ZnHg2SeTe2 (P3m1) by PET-OMat-S (machine-learned potential) -> elastic modulus C44 13.22 GPa, polycrystalline Poisson's ratio ν (Hill average) 0.331, polycrystalline longitudinal elastic wave velocity vl 2.905 km s⁻¹, transverse elastic wave velocity in the polycrystal 1.459 km s⁻¹, Debye temperature from elastic constants 152.8 K
Cu1 P2 Zr1 (P4/nmm, #129) by MACE-MPA-0 (machine-learned potential) -> elastic modulus C44 48.64 GPa, polycrystalline Poisson's ratio ν (Hill average) 0.316, polycrystalline longitudinal elastic wave velocity vl 6.055 km s⁻¹, transverse elastic wave velocity in the polycrystal 3.138 km s⁻¹, Debye temperature from elastic constants 423.9 K
Au1 Na3 Se2 (R-3c, #167) by PET-OMat-S (machine-learned potential) -> elastic modulus C44 9.76 GPa, polycrystalline Poisson's ratio ν (Hill average) 0.289, polycrystalline longitudinal elastic wave velocity vl 2.961 km s⁻¹, transverse elastic wave velocity in the polycrystal 1.611 km s⁻¹, Debye temperature from elastic constants 178.9 K
Cs3SeO4H (P-43m) by PBEsol+D3 -> elastic modulus C44 12.05 GPa, polycrystalline Poisson's ratio ν (Hill average) 0.301, polycrystalline longitudinal elastic wave velocity vl 3.145 km s⁻¹, transverse elastic wave velocity in the polycrystal 1.678 km s⁻¹, Debye temperature from elastic constants 193.4 K
B3 N1 P2 (P3m1, #156) by PET-OMat-S (machine-learned potential) -> elastic modulus C44 144.2 GPa, polycrystalline Poisson's ratio ν (Hill average) 0.226, Vickers hardness (empirical model) 18.98 GPa, polycrystalline longitudinal elastic wave velocity vl 10.76 km s⁻¹, transverse elastic wave velocity in the polycrystal 6.400 km s⁻¹, Debye temperature from elastic constants 986.7 K
ZrGe2O6 (P-31m) by PET-MAD-S 1.6 (machine-learned potential) -> elastic modulus C44 140.1 GPa, polycrystalline Poisson's ratio ν (Hill average) 0.273, polycrystalline longitudinal elastic wave velocity vl 8.072 km s⁻¹, transverse elastic wave velocity in the polycrystal 4.508 km s⁻¹, Debye temperature from elastic constants 683.0 K
As1 Cu1 Pd1 S1 (P4/nmm, #129) by PBEsol -> elastic modulus C44 6.69 GPa, polycrystalline Poisson's ratio ν (Hill average) 0.432, polycrystalline longitudinal elastic wave velocity vl 4.073 km s⁻¹, transverse elastic wave velocity in the polycrystal 1.413 km s⁻¹, Debye temperature from elastic constants 175.7 K
N2 Ni1 Y2 (I4/mmm, #139) by MACE-MPA-0 (machine-learned potential) -> elastic modulus C44 57.37 GPa, polycrystalline Poisson's ratio ν (Hill average) 0.267, polycrystalline longitudinal elastic wave velocity vl 6.458 km s⁻¹, transverse elastic wave velocity in the polycrystal 3.642 km s⁻¹, Debye temperature from elastic constants 496.0 K